First-principles data

Crystal; Symmetry; System; Theory; Remark; Result
GaInTi₆ (011) surface; No. 65; -; r²SCAN; -; WF 4.3 eV
Zn3As2Se6; I-43m; (211) surface; r2SCAN+rVV10; may be polar; surface formation energy 0.6 J/m2
RhSF; No. 131; -; r²SCAN; -; net spin moment 0.0 μB per atom
Pb₃LiSiSe₄Br₃ (11-20) surface; No. 173; -; r²SCAN; -; surface formation energy 0.2 J/m2
Co₂FeTi (104) surface; No. 123; -; r²SCAN; -; WF 4.5 eV
W₃Zn₃O₈; No. 198; -; r²SCAN; -; cell volume per atom 11 Å³/atom
MnHgTeO₆; No. 33; -; r²SCAN; -; E_f -1.2 eV per atom
AlBeNd₃S₇; No. 173; -; r²SCAN; -; ion-clamped dielectric constant (r²SCAN) 6.37